DFT results

* tetragonal spinel MnV<sub>2</sub>O<sub>4</sub> in I4<sub>1</sub>/amd: r2SCAN+rVV10 (remark: not the ground state; doubtful: the cells may differ in a second way, such as a distortion that only some of them made, so their differences needn't come from the stated change) density of states within about 0.4 eV of the Fermi level 0.567 states/eV per atom
* InCu<sub>2</sub>Ga in P4/mmm: r2SCAN meta-GGA density of states within about 0.4 eV of the Fermi level 0.301 states/eV per atom